ScPO4 (P21/c) by r2SCAN meta-GGA -> average distance from the P site to its 6 nearest neighbors 1.736 Å
AgPO3 (C2/m) by r2SCAN meta-GGA -> average distance from the P site to its 6 nearest neighbors 1.712 Å
Sc6P3TeSe2 (C2/m) by r2SCAN meta-GGA -> average distance from the P site to its 6 nearest neighbors 2.622 Å
P4Se4Br3Cl (Cm) by r²SCAN+D3(BJ) -> average distance from the P site to its 6 nearest neighbors 2.712 Å
GaPV2O8 (C2/m) by r2SCAN meta-GGA -> average distance from the P site to its 6 nearest neighbors 1.717 Å